DFT results

Within r²SCAN+rVV10, acetone adsorbed on Si(100)-(2×1), with one H on each dimer atom (coverage 0.85 per nm², reacted: C3H7O (with H from the surface, on Si)) (remark: not checked against measurements; other products may be lower) is found to have an adsorption energy with surface reaction, referenced to the gas-phase molecule (exothermic negative) of -1.71 eV.